First-principles data

Sr2Zn3GaSn4 (space group No. 115) by r2SCAN → 5s orbital population per Sn atom (occupied states) 1.6, barycentre of the filled part of the Sn 5s band referenced to the Fermi energy -7.64 eV, 5p orbital population per Sn atom (occupied states) 3.5, barycentre of the filled part of the Sn 5p band referenced to the Fermi energy -2.97 eV
Ca2BiAs (space group P4/mmm) by r2SCAN+rVV10 → absolute value of eQV_zz/h at the bismuth nucleus 753 MHz, highest-frequency Bi NQR line 125 MHz, principal component of the electric field gradient at the arsenic site -8.92 ×10²¹ V/m², EFG asymmetry parameter η at the As site 0.00, absolute value of eQV_zz/h at the arsenic nucleus 67.1 MHz, highest-frequency As NQR line 33.5 MHz
C12H12O3SeW (space group No. 2) by r2SCAN+rVV10 → 5d orbital population per W atom (occupied states) 4.7, centre of gravity of the occupied W 5d states with respect to the top of the valence band -3.15 eV, 1s orbital population per H atom (occupied states) 0.7, centre of gravity of the occupied H 1s states with respect to the top of the valence band -6.29 eV, 2p orbital population per C atom (occupied states) 2.7, centre of gravity of the occupied C 2p states with respect to the top of the valence band -5.54 eV
Ba2CaLaTe4 (space group No. 10) by r2SCAN+rVV10 → computed band-gap energy (incl. SOC) 0.00 eV
Ti2Rh5As (space group No. 55) by r2SCAN → mean net atomic charge of Ti from Bader analysis 1.56 e, mean net atomic charge of Rh from Bader analysis -0.61 e, mean net atomic charge of As from Bader analysis -0.06 e
Ce6TaO12 (space group No. 148) by r2SCAN+U → average QTAIM atomic volume of Ce 17.5 Å³, average QTAIM atomic volume of Ta 9.4 Å³, average QTAIM atomic volume of O 14.6 Å³
VMoGaC (space group No. 164) by r2SCAN → V 3d partial density of states at the Fermi level per eV per V atom 0.83, Mo 4d partial density of states at the Fermi level per eV per Mo atom 0.65, Ga 4s partial density of states at the Fermi level per eV per Ga atom 0.008, Ga 4p partial density of states at the Fermi level per eV per Ga atom 0.093, C 2p partial density of states at the Fermi level per eV per C atom 0.051
CsNi(SCN)3 (space group P21/c) by r2SCAN shifted to the HSE06 gap → refractive index n along [010] at λ = 589 nm 1.79, index of refraction at 589 nm for light polarized 4° from the c-axis 1.84, refractive index nearly perpendicular to (100) at a wavelength of 589 nm 2.10
HfZr3Sb4 (space group No. 156) by r2SCAN → shortest Hf–Sb bond length 2.85 angstrom, shortest Zr–Sb bond length 2.87 angstrom
BaCu2GeSe4 (space group No. 23) by r2SCAN+rVV10 → mass density 5.35 g/cm^3; vs expt.: BaCu2GeSe4 (trigonal, P31): density 5.462 g/cm³ (single crystal, from X-ray cell)
AgCuAl2Se4 (space group I-42m) by r2SCAN → ratio of bulk to shear moduli (K/G) 2.84, longitudinal speed of sound 4.47 km/s, S-wave velocity V_S 2.19 km/s, average sound velocity 2.46 km/s, Θ_D 257 K, minimum lattice thermal conductivity 0.61 W/(m·K)
CaSc2S3 (space group No. 164) by r2SCAN → Re ε_r at 633 nm wavelength -5.0, imaginary permittivity ε″ at 633 nm 3.2